Computed values

With MACE-MPA-0 (machine-learned potential), we obtain for a neutral cadmium vacancy in tetragonal CsMg<sub>2</sub>Cd<sub>2</sub>As<sub>3</sub> (space group P4mm, No. 99) (32-atom supercell, referenced to the pure elements) a formation enthalpy of 0.38 eV.
Calculations on a fluorine substitutional on oxygen (site 5 of 5) in clinohedrite (CaH<sub>2</sub>ZnSiO<sub>5</sub>) (1 out of 20) with r2SCAN+D3(BJ)-ATM yield a calculated largest eigenvalue gap in the neighborhood of the Fermi level of 3.788 eV and a calculated energy separation between the highest filled and lowest empty states of 0.000 eV.